r²SCAN+rVV10 predicts that the band of the bend of OH bonded to Si (the highest in wavenumber of 3 such; one mode per cell) at the reacting site before the step Sn-O-H* + HfCl4 → Sn-O-HfCl3* + HCl (earlier: SnCl4 binds at O-H and loses Cl as HCl, then H2O replaces the grafted group's Cl with OH, releasing HCl (three times)) on low-cristobalite SiO2(101) (single-silanol coverage: 4.9 nm⁻²) (slab model with a cell area of 1.6 nm²) (remark: not checked against measurements) has an infrared intensity (per cell, field normal to the surface) of 23 km/mol.
rev-vdW-DF2 gives CF3CO adsorbed on O-precovered Ir(111) with 5.8 O atoms per nm² (periodic surface cell of 1.03 square nanometres) a shortest bond from adsorbate O to surface Ir of 2.17 Å, a shortest bond from adsorbate C to surface Ir of 1.97 Å, a O-C bond length within the adsorbate of 1.26 Å, a C-C bond length within the adsorbate of 1.55 Å and a longest C-F bond length within the adsorbate of 1.35 Å.